DFT results

| Crystal | Symmetry | Case | Functional | Remark | Result |
|---|---|---|---|---|---|
| rock-salt lutetium monosulfide | - | - | DFT-PBEsol | - | bulk modulus 113 GPa |
| ordered Ta₃W₀.₅Mo₀.₅ (100) surface | I4/mmm | 6.9 Å film | SevenNet-l3i5 (machine-learned potential) | - | surface energy 2.03 J/m² |
| Y₅PdAl₄ | P4/mmm | neutral point defect Y_Al (8-fold site), 40-atom cell | DFT-HSE06 | - | density of states within about 0.4 eV of the Fermi level 0.494 states/eV per atom |
| RhPt₂B | Pmmn | - | r²SCAN+SOC | doubtful: it includes the strain energy of another functional's geometry | energy of formation -0.19 eV per atom |